Relaxed structures from a DFT study of the reaction O-AlMe2* + glycol → O-AlMe(OCH2CH2OH)* + CH4 (co-reactant's ligand exchange; following O-H* + AlMe3 → O-AlMe2* + CH4; the grafted Al is bonded to one O and one OH of the surface) on α-cristobalite SiO2(101) with 4.9 single silanols per nm²

They can include metastable forms, forms that only their symmetry keeps from distorting, and reference structures, such as a clean host or a free molecule. Many lattices were held, and may come from another functional. Learned potentials proposed many of the starting structures, and made any amorphous part.

A slab (1 Al, 4 C, 27 H, 66 O and 32 Si atoms), relaxed in r2SCAN+rVV10 with the first 40 atoms held:
130
Lattice="12.8567 0 0 -2.0524 12.6918 0 0 0 25" pbc="T T F"
H 7.08 2.814 6
H 3.353 5.987 6
H -0.375 9.16 6
H 8.755 12.333 6
H 1.73 0.184 6.474
H 10.859 3.357 6.474
H 7.132 6.53 6.474
H 3.405 9.703 6.474
O 5.86 1.102 7.332
O 2.133 4.275 7.332
O 11.262 7.448 7.332
O 7.535 10.621 7.332
Si 6.589 2.542 7.355
Si 2.862 5.715 7.355
Si -0.866 8.888 7.355
Si 8.264 12.061 7.355
Si 2.254 0.294 7.843
O 9.266 0.518 7.774
Si 11.383 3.467 7.843
O 5.539 3.691 7.774
Si 7.656 6.64 7.843
O 1.812 6.864 7.774
Si 3.929 9.813 7.843
O 10.942 10.037 7.774
O 0 2.816 7.898
O 9.129 5.989 7.898
O 5.402 9.162 7.898
O 1.675 12.335 7.898
Si 5.232 0.017 8.345
O 2.383 1.84 8.29
Si 1.505 3.19 8.345
O 11.512 5.013 8.29
Si 10.634 6.363 8.345
O 7.785 8.186 8.29
Si 6.907 9.536 8.345
O 4.058 11.358 8.29
O 7.806 2.577 8.414
O 4.078 5.75 8.414
O 0.351 8.923 8.414
O 9.48 12.096 8.414
Si 9.102 1.719 8.846
Si 5.384 4.897 8.846
Si 10.772 11.233 8.845
O 10.413 2.667 8.87
O 6.684 5.852 8.866
Si 1.651 8.069 8.862
O 2.957 9.02 8.865
O -0.78 12.192 8.87
O 5.243 0.616 9.85
O 1.518 3.787 9.849
O 10.696 7.008 9.823
O 6.958 10.195 9.813
O 8.851 1.153 10.335
O 10.508 10.61 10.308
O 5.23 4.327 10.35
O 1.476 7.525 10.376
O 9.352 5.253 11.211
O 5.523 8.501 11.191
Si 4.644 0.366 11.332
Si 0.925 3.564 11.329
Si 10.06 6.708 11.268
Si 6.305 9.918 11.255
O 1.768 11.672 11.349
O 0.158 2.141 11.412
O 8.982 7.855 11.624
O 5.28 11.106 11.615
O 3.667 1.608 11.704
O -0.094 4.759 11.69
Si 9.425 1.295 11.839
Si 11.079 10.746 11.812
O 10.89 0.619 11.895
Si 5.776 4.56 11.858
Si 1.979 7.729 11.91
O -0.307 10.109 11.898
O 7.243 3.93 12.086
O 3.458 7.102 12.105
O 5.87 6.122 12.245
O -1.643 12.31 12.212
Si 12.397 0.97 12.337
O 9.605 2.844 12.274
Si 5.003 7.483 12.345
O 5.832 0.382 12.433
O 2.127 3.615 12.416
Si 8.799 4.242 12.356
O 11.212 6.752 12.404
O 2.072 9.273 12.364
O 7.478 9.902 12.368
Si 1.149 10.614 12.429
Si 8.77 9.009 12.743
O 8.42 0.533 12.841
Si 3.481 2.8 12.77
O 4.747 3.789 12.832
Si -0.316 5.921 12.805
O 10.069 9.971 12.816
Si 5.106 12.21 12.792
O 0.964 6.898 12.864
O 9.012 4.939 13.817
O 5.2 8.189 13.802
O 12.46 1.334 13.921
O 1.071 11.273 13.866
H 6.11 8.219 14.134
H 9.917 4.913 14.162
O 8.408 8.315 14.173
H 4.777 10.551 14.24
O 4.973 11.496 14.236
H -0.103 2.178 14.324
O 3.181 2.261 14.278
O -0.676 5.268 14.251
H 8.73 7.415 14.306
H 0.899 0.394 14.667
H 3.757 1.62 14.725
H -0.037 4.717 14.727
H 1.744 2.913 14.924
H 5.116 0.608 15.377
O 0.92 3.051 15.446
O 1.428 0.183 15.472
Al 0.924 11.717 15.539
C 4.452 0.194 16.15
H -0.575 9.822 16.446
H 12.569 0.732 16.459
C 0.79 0.858 16.58
C 1.168 2.328 16.662
H 3.074 12.247 16.736
H 4.172 1.011 16.827
C 0.352 10.309 16.77
H 2.227 2.434 16.919
H 1.11 9.52 16.852
H 1.106 0.347 17.492
H 0.574 2.79 17.455
H 0.183 10.671 17.792

A slab (1 Al, 4 C, 27 H, 66 O and 32 Si atoms), relaxed in r2SCAN+rVV10 with the first 40 atoms held:
130
Lattice="12.8567 0 0 -2.0524 12.6918 0 0 0 25" pbc="T T F"
H 7.08 2.814 6
H 3.353 5.987 6
H -0.375 9.16 6
H 8.755 12.333 6
H 1.73 0.184 6.474
H 10.859 3.357 6.474
H 7.132 6.53 6.474
H 3.405 9.703 6.474
O 5.86 1.102 7.332
O 2.133 4.275 7.332
O 11.262 7.448 7.332
O 7.535 10.621 7.332
Si 6.589 2.542 7.355
Si 2.862 5.715 7.355
Si -0.866 8.888 7.355
Si 8.264 12.061 7.355
Si 2.254 0.294 7.843
O 9.266 0.518 7.774
Si 11.383 3.467 7.843
O 5.539 3.691 7.774
Si 7.656 6.64 7.843
O 1.812 6.864 7.774
Si 3.929 9.813 7.843
O 10.942 10.037 7.774
O 0 2.816 7.898
O 9.129 5.989 7.898
O 5.402 9.162 7.898
O 1.675 12.335 7.898
Si 5.232 0.017 8.345
O 2.383 1.84 8.29
Si 1.505 3.19 8.345
O 11.512 5.013 8.29
Si 10.634 6.363 8.345
O 7.785 8.186 8.29
Si 6.907 9.536 8.345
O 4.058 11.358 8.29
O 7.806 2.577 8.414
O 4.078 5.75 8.414
O 0.351 8.923 8.414
O 9.48 12.096 8.414
Si 9.103 1.716 8.847
Si 5.385 4.895 8.848
Si 10.773 11.251 8.84
O 10.413 2.666 8.869
O 6.684 5.852 8.866
Si 1.651 8.065 8.861
O 2.955 9.02 8.866
O -0.766 12.182 8.873
O 10.704 7.018 9.813
O 6.97 10.178 9.821
O 5.242 0.616 9.852
O 1.502 3.73 9.871
O 8.89 1.105 10.324
O 5.236 4.31 10.344
O 1.474 7.495 10.364
O 10.445 10.784 10.355
O 9.514 5.087 11.126
Si 10.125 6.578 11.248
O 5.617 8.383 11.165
Si 6.367 9.813 11.267
O 1.957 11.538 11.343
Si 4.741 0.291 11.359
Si 1.034 3.399 11.381
O 0.43 1.883 11.48
O 8.969 7.626 11.663
O -0.278 10.113 11.656
O 5.323 10.954 11.7
O 11.014 0.519 11.792
Si 9.527 1.183 11.808
O 3.705 1.437 11.844
O -0.077 4.486 11.828
Si 5.847 4.481 11.837
Si 11.082 10.662 11.815
Si 1.997 7.614 11.899
O 7.338 3.879 11.964
O 3.504 7.053 12.039
O 9.674 2.722 12.279
Si 8.892 4.133 12.289
O 5.909 6.031 12.279
O 11.314 6.641 12.335
Si 5.049 7.396 12.326
O 7.572 9.775 12.347
Si 1.159 10.522 12.327
O 5.984 0.336 12.388
O 2.283 3.543 12.393
O 2.004 9.144 12.421
Si 12.431 0.907 12.453
Si 8.811 8.822 12.741
O 10.163 9.72 12.737
O -1.653 12.13 12.657
O 8.579 0.367 12.82
O 4.89 3.652 12.82
Si -0.278 5.759 12.824
O 1.041 6.691 12.821
Si 5.205 12.125 12.817
Si 3.599 2.697 12.861
O 9.081 4.88 13.729
O 0.851 11.211 13.73
O 5.21 8.126 13.774
O 12.179 1.522 13.908
H 9.97 4.833 14.113
H 6.101 8.122 14.152
O 8.462 8.188 14.195
H -0.069 2.167 14.332
O -0.696 5.255 14.306
H 8.733 7.27 14.327
H 4.779 10.563 14.339
O 5.033 11.492 14.293
O 3.415 2.312 14.41
Al -0.606 11.74 14.49
H 2.877 1.521 14.708
H 1.784 3.218 14.761
H -0.111 4.619 14.762
H 11.169 9.522 15.225
O 1.759 0.574 15.26
O 0.936 3.238 15.25
H 10.042 10.851 15.449
C 11.099 10.573 15.515
H 2.577 11.503 16.116
H -0.047 0.845 16.236
H 1.601 10.027 16.289
C 1.018 1.07 16.364
C 1.216 2.567 16.499
H -1.473 10.635 16.573
H 2.244 2.801 16.789
C 1.991 10.902 16.81
H 1.16 11.498 17.191
H 1.352 0.594 17.298
H 0.534 2.969 17.251
H 2.614 10.584 17.645

A slab (1 Al, 4 C, 27 H, 66 O and 32 Si atoms), relaxed in r2SCAN+rVV10 with the first 40 atoms held:
130
Lattice="12.8567 0 0 -2.0524 12.6918 0 0 0 25" pbc="T T F"
H 7.08 2.814 6
H 3.353 5.987 6
H -0.375 9.16 6
H 8.755 12.333 6
H 1.73 0.184 6.474
H 10.859 3.357 6.474
H 7.132 6.53 6.474
H 3.405 9.703 6.474
O 5.86 1.102 7.332
O 2.133 4.275 7.332
O 11.262 7.448 7.332
O 7.535 10.621 7.332
Si 6.589 2.542 7.355
Si 2.862 5.715 7.355
Si -0.866 8.888 7.355
Si 8.264 12.061 7.355
Si 2.254 0.295 7.843
O 9.267 0.518 7.774
Si 11.383 3.467 7.843
O 5.539 3.691 7.774
Si 7.656 6.64 7.843
O 1.812 6.864 7.774
Si 3.929 9.813 7.843
O 10.941 10.037 7.774
O 0 2.816 7.898
O 9.129 5.989 7.898
O 5.402 9.162 7.898
O 1.675 12.335 7.898
Si 5.232 0.017 8.345
O 2.383 1.84 8.29
Si 1.505 3.19 8.345
O 11.512 5.013 8.29
Si 10.634 6.363 8.345
O 7.785 8.186 8.29
Si 6.907 9.536 8.345
O 4.058 11.358 8.29
O 7.806 2.577 8.414
O 4.078 5.75 8.414
O 0.351 8.923 8.414
O 9.481 12.096 8.414
Si 9.11 1.723 8.847
Si 1.643 8.065 8.846
O 10.409 2.68 8.864
Si 5.378 4.892 8.856
O 6.68 5.85 8.865
O 2.957 9.01 8.87
Si 10.78 11.237 8.853
O -0.773 12.191 8.866
O 5.264 0.62 9.845
O 1.554 3.842 9.817
O 10.655 7.023 9.818
O 6.921 10.145 9.841
O 8.954 1.149 10.348
O 1.356 7.482 10.322
O 10.572 10.66 10.347
O 5.203 4.317 10.358
O 0.198 2.082 11.198
O 9.235 5.325 11.205
Si 4.643 0.334 11.309
Si 0.917 3.532 11.259
Si 10.023 6.738 11.269
O 5.52 8.495 11.34
Si 6.309 9.907 11.313
O 1.857 11.588 11.295
O -0.154 4.683 11.621
O 3.605 1.523 11.664
O 8.995 7.914 11.681
O 5.308 11.125 11.672
Si 1.927 7.606 11.825
Si 9.488 1.375 11.86
Si 5.696 4.496 11.894
O 3.403 6.953 11.853
Si -1.722 10.817 11.86
O -0.259 10.161 11.992
O 10.954 0.747 12.092
O 7.182 3.902 12.109
O 9.593 2.938 12.248
O 5.785 6.055 12.316
Si 4.879 7.39 12.344
O 2.096 9.141 12.301
O -1.59 12.374 12.278
O 5.82 0.397 12.427
Si 12.51 1.075 12.353
O 2.088 3.57 12.374
Si 8.724 4.295 12.354
O 11.206 6.727 12.372
O 7.505 9.956 12.404
Si 1.267 10.544 12.403
Si -0.36 5.83 12.748
O 8.446 0.604 12.821
Si 3.387 2.689 12.768
O 4.676 3.664 12.837
O 0.942 6.787 12.819
Si 8.811 9.08 12.788
O 10.101 10.047 12.844
Si 5.131 12.3 12.772
O -0.127 1.79 13.804
O 8.932 5 13.812
O 4.873 7.95 13.867
O 1.437 11.175 13.853
H 0.781 1.761 14.144
H 4.17 8.558 14.136
O 2.995 2.039 14.21
H 9.838 4.98 14.154
O -0.732 5.129 14.171
H -0.402 4.233 14.312
H 8.6 7.483 14.339
O 8.511 8.441 14.263
O 4.96 11.672 14.268
H 3.447 1.237 14.497
H 5.703 11.155 14.679
H 3.901 10.731 14.869
H 0.822 8.174 15.262
H 6.979 9.354 15.251
O 3.412 10.064 15.457
Al 1.545 10.635 15.519
O 6.36 9.973 15.678
H -0.534 9.168 15.768
C 0.541 9.007 15.918
H 5.296 8.25 16.145
H 4.44 0.207 16.46
C 5.476 9.253 16.542
H 2.696 0.069 16.654
C 4.172 9.998 16.701
C 1.581 12.194 16.71
H 0.655 8.655 16.949
H 4.343 11.021 17.05
H 3.542 9.476 17.424
H 5.923 9.165 17.541
H 1.712 11.943 17.769

A slab (1 Al, 4 C, 27 H, 66 O and 32 Si atoms), relaxed in r2SCAN+rVV10 with the first 40 atoms held:
130
Lattice="12.8567 0 0 -2.0524 12.6918 0 0 0 25" pbc="T T F"
H 7.08 2.814 6
H 3.353 5.987 6
H -0.375 9.16 6
H 8.755 12.333 6
H 1.73 0.184 6.474
H 10.859 3.357 6.474
H 7.132 6.53 6.474
H 3.405 9.703 6.474
O 5.86 1.102 7.332
O 2.133 4.275 7.332
O 11.262 7.448 7.332
O 7.535 10.621 7.332
Si 6.589 2.542 7.355
Si 2.862 5.715 7.355
Si -0.866 8.888 7.355
Si 8.264 12.061 7.355
Si 2.254 0.295 7.843
O 9.267 0.518 7.774
Si 11.383 3.467 7.843
O 5.539 3.691 7.774
Si 7.656 6.64 7.843
O 1.812 6.864 7.774
Si 3.929 9.813 7.843
O 10.941 10.037 7.774
O 0 2.816 7.898
O 9.129 5.989 7.898
O 5.402 9.162 7.898
O 1.675 12.335 7.898
Si 5.232 0.017 8.345
O 2.383 1.84 8.29
Si 1.505 3.19 8.345
O 11.512 5.013 8.29
Si 10.634 6.363 8.345
O 7.785 8.186 8.29
Si 6.907 9.536 8.345
O 4.058 11.358 8.29
O 7.806 2.577 8.414
O 4.078 5.75 8.414
O 0.351 8.923 8.414
O 9.481 12.096 8.414
Si 1.651 8.065 8.847
Si 10.787 11.237 8.85
Si 9.106 1.72 8.852
O 10.409 2.674 8.866
Si 5.377 4.891 8.853
O 6.68 5.848 8.866
O 2.955 9.019 8.866
O -0.779 12.205 8.863
O 5.24 0.709 9.799
O 1.517 3.84 9.822
O 10.636 7.006 9.826
O 6.905 10.166 9.834
O 5.18 4.304 10.346
O 1.448 7.468 10.332
O 10.65 10.626 10.339
O 8.931 1.136 10.354
Si 4.572 0.445 11.239
O 1.779 11.704 11.186
O 0.059 2.232 11.292
Si 0.861 3.64 11.276
O 9.21 5.366 11.291
Si 9.987 6.787 11.285
O 5.505 8.522 11.335
Si 6.291 9.934 11.308
O 3.546 1.634 11.617
O -0.135 4.861 11.611
O 8.974 7.998 11.633
O 5.26 11.14 11.656
Si 1.971 7.704 11.846
Si 9.428 1.369 11.879
Si 5.684 4.504 11.874
Si -1.691 10.872 11.858
O 10.89 0.734 12.141
O 7.152 3.871 12.086
O 3.424 7.034 12.061
O 9.551 2.932 12.243
O 5.818 6.068 12.246
O 2.147 9.269 12.177
O -0.222 10.283 12.151
O -1.605 12.459 12.157
O 5.778 0.497 12.323
Si 12.444 1.109 12.356
O 2.032 3.653 12.39
Si 8.681 4.291 12.388
O 11.165 6.826 12.391
Si 4.956 7.423 12.399
O 7.486 9.996 12.395
Si 1.342 10.667 12.376
Si 5.026 12.332 12.715
O 8.379 0.59 12.849
Si 3.337 2.77 12.758
O 4.639 3.726 12.839
Si -0.362 5.991 12.757
O 0.919 6.975 12.837
Si 8.82 9.146 12.773
O 10.099 10.132 12.822
O 1.742 11.33 13.763
O -0.196 1.659 13.886
O 8.804 4.906 13.882
O 5.212 7.957 13.908
H 0.729 1.709 14.179
O 2.923 2.11 14.185
H 9.691 5.081 14.221
O -0.705 5.314 14.194
O 4.679 11.702 14.201
H 8.352 11.846 14.167
O 8.683 8.531 14.265
H 7.972 7.896 14.411
H 4.545 8.468 14.383
H 3.516 1.491 14.631
H -0.082 4.685 14.569
H 5.412 11.873 14.948
Al 2.953 11.384 15.033
H 11.38 1 15.133
C 8.598 11.872 15.236
H 2.86 8.792 15.264
H 9.527 11.312 15.398
H 5.178 1.232 15.648
H 7.186 10.284 15.637
O 10.744 0.526 15.695
C 3.194 9.631 15.892
H 8.759 0.333 15.959
C 7.483 11.252 16.042
O 6.329 12.126 15.99
C 4.83 0.31 16.138
H 4.217 9.424 16.233
H 3.814 0.493 16.511
H 2.572 9.561 16.793
H 5.456 0.219 17.034
H 7.771 11.143 17.092

A slab (1 Al, 4 C, 27 H, 66 O and 32 Si atoms), relaxed in r2SCAN+rVV10 with the first 40 atoms held:
130
Lattice="12.8567 0 0 -2.0524 12.6918 0 0 0 25" pbc="T T F"
H 7.08 2.814 6
H 3.353 5.987 6
H -0.375 9.16 6
H 8.755 12.333 6
H 1.73 0.184 6.474
H 10.859 3.357 6.474
H 7.132 6.53 6.474
H 3.405 9.703 6.474
O 5.86 1.102 7.332
O 2.133 4.275 7.332
O 11.262 7.448 7.332
O 7.535 10.621 7.332
Si 6.589 2.542 7.355
Si 2.862 5.715 7.355
Si -0.866 8.888 7.355
Si 8.264 12.061 7.355
Si 2.254 0.295 7.843
O 9.267 0.518 7.774
Si 11.383 3.467 7.843
O 5.539 3.691 7.774
Si 7.656 6.64 7.843
O 1.812 6.864 7.774
Si 3.929 9.813 7.843
O 10.941 10.037 7.774
O 0 2.816 7.898
O 9.129 5.989 7.898
O 5.402 9.162 7.898
O 1.675 12.335 7.898
Si 5.232 0.017 8.345
O 2.383 1.84 8.29
Si 1.505 3.19 8.345
O 11.512 5.013 8.29
Si 10.634 6.363 8.345
O 7.785 8.186 8.29
Si 6.907 9.536 8.345
O 4.058 11.358 8.29
O 7.806 2.577 8.414
O 4.078 5.75 8.414
O 0.351 8.923 8.414
O 9.481 12.096 8.414
Si 9.109 1.722 8.848
Si 1.642 8.063 8.846
O 10.409 2.679 8.863
Si 5.378 4.892 8.856
O 6.68 5.851 8.865
O 2.956 9.007 8.87
Si 10.781 11.238 8.852
O -0.773 12.192 8.866
O 5.262 0.62 9.843
O 1.553 3.837 9.82
O 10.664 7.02 9.818
O 6.927 10.144 9.845
O 8.946 1.153 10.349
O 1.35 7.466 10.316
O 10.575 10.664 10.348
O 5.202 4.327 10.362
O 0.173 2.087 11.196
O 9.217 5.324 11.192
Si 4.638 0.345 11.308
Si 0.905 3.53 11.258
Si 10.015 6.731 11.258
O 5.495 8.502 11.313
Si 6.29 9.916 11.308
O 1.837 11.606 11.302
O 3.602 1.544 11.642
O -0.165 4.688 11.61
O 8.991 7.917 11.65
O 5.308 11.137 11.676
Si 1.9 7.607 11.826
Si 9.459 1.377 11.869
Si 5.676 4.515 11.901
O 3.372 6.94 11.879
Si -1.731 10.829 11.865
O -0.27 10.181 12.018
O 10.929 0.755 12.103
O 7.163 3.931 12.135
O 9.568 2.943 12.254
O 5.756 6.079 12.321
Si 4.843 7.412 12.321
O 2.073 9.143 12.272
O -1.614 12.385 12.287
O 5.81 0.415 12.424
Si 12.484 1.085 12.356
O 2.064 3.561 12.386
Si 8.712 4.306 12.355
O 11.18 6.717 12.379
O 7.464 9.905 12.432
Si 1.267 10.553 12.412
Si -0.38 5.823 12.746
O 8.42 0.61 12.827
Si 3.377 2.691 12.763
O 4.65 3.688 12.839
O 0.912 6.793 12.821
Si 8.807 9.067 12.769
O 10.075 10.057 12.833
Si 5.102 12.295 12.804
O -0.148 1.808 13.804
O 8.948 5.03 13.803
O 4.723 8.064 13.812
O 1.473 11.148 13.869
H 0.757 1.762 14.149
H 9.856 4.975 14.14
O 3.011 2.015 14.2
O -0.75 5.107 14.162
O 8.546 8.377 14.238
H 5.477 8.591 14.165
H -0.427 4.204 14.286
H 8.753 7.434 14.298
O 4.903 11.671 14.279
H 3.474 1.207 14.453
H 5.603 11.087 14.614
H 3.645 9.019 14.839
H 0.401 8.241 15.11
H 7.139 9.069 15.266
O 6.263 9.499 15.354
Al 1.576 10.502 15.499
H -0.766 9.453 15.621
O 3.264 9.524 15.598
C 0.254 9.086 15.794
H 5.327 7.946 16.384
C 5.527 9.018 16.492
H 2.682 12.632 16.464
C 4.244 9.799 16.63
H 4.449 10.872 16.62
H 0.274 8.676 16.811
C 1.847 11.982 16.757
H 0.95 12.615 16.778
H 6.107 9.181 17.407
H 3.779 9.535 17.583
H 2.023 11.686 17.798

A slab (1 Al, 4 C, 27 H, 66 O and 32 Si atoms), relaxed in r2SCAN+rVV10 with the first 40 atoms held:
130
Lattice="12.8567 0 0 -2.0524 12.6918 0 0 0 25" pbc="T T F"
H 7.08 2.814 6
H 3.353 5.987 6
H -0.375 9.16 6
H 8.755 12.333 6
H 1.73 0.184 6.474
H 10.859 3.357 6.474
H 7.132 6.53 6.474
H 3.405 9.703 6.474
O 5.86 1.102 7.332
O 2.133 4.275 7.332
O 11.262 7.448 7.332
O 7.535 10.621 7.332
Si 6.589 2.542 7.355
Si 2.862 5.715 7.355
Si -0.866 8.888 7.355
Si 8.264 12.061 7.355
Si 2.254 0.294 7.843
O 9.266 0.518 7.774
Si 11.383 3.467 7.843
O 5.539 3.691 7.774
Si 7.656 6.64 7.843
O 1.812 6.864 7.774
Si 3.929 9.813 7.843
O 10.942 10.037 7.774
O 0 2.816 7.898
O 9.129 5.989 7.898
O 5.402 9.162 7.898
O 1.675 12.335 7.898
Si 5.232 0.017 8.345
O 2.383 1.84 8.29
Si 1.505 3.19 8.345
O 11.512 5.013 8.29
Si 10.634 6.363 8.345
O 7.785 8.186 8.29
Si 6.907 9.536 8.345
O 4.058 11.358 8.29
O 7.806 2.577 8.414
O 4.078 5.75 8.414
O 0.351 8.923 8.414
O 9.48 12.096 8.414
Si 9.109 1.72 8.848
Si 10.777 11.239 8.845
O 10.408 2.68 8.864
Si 5.377 4.89 8.852
O 6.679 5.849 8.867
Si 1.652 8.065 8.851
O 2.955 9.02 8.868
O -0.773 12.19 8.868
O 5.266 0.645 9.834
O 1.54 3.85 9.816
O 10.649 7.015 9.825
O 6.905 10.167 9.832
O 8.96 1.124 10.341
O 5.185 4.291 10.339
O 1.47 7.472 10.344
O 10.537 10.655 10.331
O 0.153 2.148 11.232
Si 4.634 0.393 11.298
Si 0.905 3.58 11.267
O 9.218 5.371 11.269
Si 10.009 6.779 11.285
O 5.506 8.539 11.349
Si 6.289 9.955 11.306
O 1.81 11.668 11.28
O 3.614 1.602 11.643
O -0.136 4.762 11.63
O 9.001 7.985 11.66
O 5.293 11.171 11.67
Si -1.723 10.845 11.822
Si 9.486 1.372 11.853
Si 5.71 4.496 11.859
Si 1.979 7.681 11.867
O -0.272 10.163 11.925
O 10.948 0.737 12.113
O 7.18 3.861 12.061
O 3.445 7.043 12.1
O 9.612 2.945 12.184
O 5.846 6.066 12.205
O -1.572 12.405 12.207
O 2.102 9.236 12.26
O 5.803 0.433 12.42
Si 12.503 1.089 12.356
O 2.078 3.62 12.378
Si 8.71 4.275 12.356
O 11.198 6.789 12.385
Si 4.988 7.417 12.403
O 7.501 10.003 12.381
Si 1.232 10.607 12.37
Si -0.348 5.913 12.746
O 8.433 0.637 12.83
Si 3.389 2.749 12.763
O 4.673 3.731 12.84
O 0.934 6.896 12.832
Si 8.816 9.154 12.764
Si 5.108 12.331 12.79
O 10.123 10.097 12.851
O -0.116 1.734 13.834
O 1.284 11.225 13.828
O 8.849 4.875 13.857
O 5.291 7.916 13.919
H 0.804 1.732 14.141
O 2.993 2.097 14.201
H 9.747 4.984 14.195
O -0.691 5.254 14.199
O 8.628 8.549 14.271
H -0.753 8.753 14.327
O 4.917 11.705 14.277
H -0.296 4.397 14.399
H 7.782 8.114 14.447
H 4.615 8.394 14.421
H 3.497 1.349 14.543
H 5.693 11.715 14.843
H 2.703 8.551 14.963
H 0.399 7.922 15.418
C -0.465 8.585 15.37
H 3.866 9.797 15.49
Al 1.553 10.787 15.5
H 10.751 7.243 15.719
H 9.659 9.12 15.659
C 2.884 9.351 15.693
O -0.062 9.863 15.945
C 11.225 8.102 16.203
H -0.905 10.299 16.186
H 4.412 0.345 16.437
O 10.318 9.187 16.374
H 2.652 0.283 16.513
C 1.508 12.373 16.644
H 2.93 8.887 16.683
H 11.57 7.805 17.197
H 1.571 12.137 17.712

A slab (1 Al, 2 C, 21 H, 64 O and 32 Si atoms), relaxed in r2SCAN+rVV10 with the first 40 atoms held:
120
Lattice="12.8567 0 0 -2.0524 12.6918 0 0 0 25" pbc="T T F"
H 7.08 2.814 6
H 3.353 5.987 6
H -0.375 9.16 6
H 8.755 12.333 6
H 1.73 0.184 6.474
H 10.859 3.357 6.474
H 7.132 6.53 6.474
H 3.405 9.703 6.474
O 5.86 1.102 7.332
O 2.133 4.275 7.332
O 11.262 7.448 7.332
O 7.535 10.621 7.332
Si 6.589 2.542 7.355
Si 2.862 5.715 7.355
Si -0.866 8.888 7.355
Si 8.264 12.061 7.355
Si 2.254 0.294 7.843
O 9.266 0.518 7.774
Si 11.383 3.467 7.843
O 5.539 3.691 7.774
Si 7.656 6.64 7.843
O 1.812 6.864 7.774
Si 3.929 9.813 7.843
O 10.942 10.037 7.774
O 0 2.816 7.898
O 9.129 5.989 7.898
O 5.402 9.162 7.898
O 1.675 12.335 7.898
Si 5.232 0.017 8.345
O 2.383 1.84 8.29
Si 1.505 3.19 8.345
O 11.512 5.013 8.29
Si 10.634 6.363 8.345
O 7.785 8.186 8.29
Si 6.907 9.536 8.345
O 4.058 11.358 8.29
O 7.806 2.577 8.414
O 4.078 5.75 8.414
O 0.351 8.923 8.414
O 9.48 12.096 8.414
Si 9.101 1.72 8.846
Si 5.378 4.893 8.848
O 10.41 2.67 8.868
O 6.682 5.845 8.869
Si 1.65 8.069 8.858
O 2.96 9.014 8.866
Si 10.778 11.238 8.857
O -0.774 12.193 8.866
O 5.289 0.656 9.822
O 1.548 3.798 9.847
O 10.681 6.99 9.829
O 6.926 10.15 9.838
O 8.85 1.161 10.336
O 5.174 4.304 10.341
O 1.442 7.527 10.369
O 10.562 10.681 10.357
O 0.095 2.089 11.22
O 9.248 5.268 11.2
O 1.845 11.562 11.15
Si 4.641 0.298 11.251
Si 0.899 3.487 11.287
Si 10.02 6.694 11.265
O 5.543 8.459 11.304
Si 6.305 9.891 11.305
O 3.559 1.463 11.597
O 8.994 7.879 11.63
O -0.111 4.686 11.68
O 5.286 11.089 11.662
Si 9.399 1.31 11.847
O 10.858 0.641 11.947
Si 5.69 4.48 11.863
Si 1.95 7.71 11.9
Si 11.083 10.837 11.886
O -0.29 10.233 12.025
O 7.166 3.862 12.061
O 3.415 7.054 12.067
Si 12.365 1.063 12.344
O 9.564 2.869 12.279
Si 8.708 4.238 12.333
O 5.773 6.026 12.3
O -1.687 12.39 12.341
O 5.784 0.361 12.389
O 2.057 3.426 12.431
O 11.181 6.667 12.393
Si 4.95 7.42 12.402
O 2.049 9.243 12.378
O 7.492 9.898 12.404
Si 1.239 10.653 12.372
Si 3.42 2.616 12.7
O 8.38 0.554 12.836
O 4.666 3.631 12.806
Si -0.325 5.863 12.764
O 0.921 6.878 12.846
Si 8.797 9.018 12.773
O 10.077 10.002 12.839
Si 5.071 12.23 12.8
O 1.432 11.476 13.718
O 12.486 1.738 13.81
O 8.868 4.955 13.795
H 12.285 2.672 13.934
O 5.037 8.035 13.896
O 3.351 1.823 14.177
H 9.726 4.845 14.221
O -0.565 5.101 14.196
H 8.628 7.333 14.223
O 8.513 8.291 14.199
H 5.884 8.368 14.214
O 4.939 11.604 14.28
H 4.072 11.278 14.543
H 3.934 2.215 14.844
H -0.285 5.551 14.997
Al 1.091 12.62 14.992
H -1.46 12.134 15.053
C -0.694 12.485 15.749
H 5.562 0.63 15.779
C 4.647 0.223 16.224
H 0.993 0.735 16.169
H -0.66 11.764 16.577
H 2.895 11.983 16.719
H 4.355 0.896 17.041
